Computed values

LaAlSe2 (space group Pm)
functional: TPSSh
computed band gap: 0.68 eV

Zr2PdAuGa2 (space group P-3m1), 2 + 2 superlattice
functional: r²SCAN
DOS within ~0.4 eV of E_F: 0.524 states/eV per atom
modulus of rigidity (Hill average): 56.92 GPa
Hill-averaged Young's modulus: 149.6 GPa
Hill-averaged Poisson ratio: 0.314
polycrystalline longitudinal sound velocity: 4.638 km s⁻¹
aggregate shear-wave velocity V_S: 2.413 km s⁻¹

Al2NbVO8 (space group F-43m), 1 + 1 superlattice
functional: HSE06
computed band gap: 4.37 eV

PdNiGe (space group P4/nmm)
functional: r²SCAN
E_form: -0.45 eV/atom

Dy2VAsO8 (space group I-4m2), 1 + 1 superlattice
functional: GGA-PBEsol
highest spin magnetic moment among all atomic sites: 4.870 Bohr magnetons

Ag2ScAlO4 (space group P2/m), 1 + 1 superlattice
functional: GGA-PBEsol
volume: 12.2 Å3/atom

Mo2AsP (space group Pmm2), 3 + 3 superlattice
functional: OFR2
remark: doubtful: it includes the strain energy of another functional's geometry
E_form: -0.46 eV/atom

Li4SiGeTe6 (space group Pmm2), 2 + 2 superlattice
functional: r²SCAN
E_form: -0.61 eV/atom

AgPN2 (space group I-42d)
functional: PET-OMat-S+D3(BJ) (machine-learned potential)
E_form: -0.19 eV/atom

Au2MnRhS4 (space group P2/c), 2 + 2 superlattice
functional: optPBE-vdW
computed band gap: 0.00 eV

Cs5KSbAs (space group P3m1), 2 + 2 superlattice
functional: r²SCAN
ρ_calc: 3.704 g/cc
average distance from each atom to its closest neighbor: 3.740 angstrom
a: 6.327 angstrom
c-axis length: 23.29 angstrom
mean nearest-neighbour (NN) distance of arsenic for a coordination number of 11: 3.928 angstrom
mean nearest-neighbour (NN) distance of antimony for a coordination number of 11: 3.989 angstrom

MgPtAl (space group P63/mmc)
functional: PET-OMat-S (machine-learned potential)
elastic constant C44: 32.38 GPa
maximum zone-centre vibrational frequency of the computational cell: 328.1 cm-1
Hill-averaged Poisson ratio: 0.315
polycrystalline longitudinal sound velocity: 4.463 km s⁻¹
aggregate shear-wave velocity V_S: 2.317 km s⁻¹
θ_D^el: 304.2 K

Ca2MoSeO8 (space group P2/c), 2 + 2 superlattice
functional: r²SCAN
computed band gap: 3.88 eV

SrNiCuAu (space group Pc), 2 + 2 superlattice
functional: PET-OMat-S (machine-learned potential)
E_form: -0.23 eV/atom

CoNiCuAl3 (space group Pmma), 2 + 2 superlattice
functional: r²SCAN
DOS within ~0.4 eV of E_F: 0.346 states/eV per atom
electron spin polarization in an energy window around E_F: -1.38 %
highest spin magnetic moment among all atomic sites: 0.721 Bohr magnetons

Ti2PSe2, two-dimensional crystal, two layers, turned 180°, Se over P
functional: rVV10
work function: 5.46 eV